Simulation summary

Compound  Space group  Case  Method  Substitution energy [eV]
In$_2$Ga$_4$P$_3$As$_3$  P1, no. 1  Cd atom occupying an In lattice site (next to 2 As and 2 P), 1 in 4  r2SCAN meta-GGA  0.82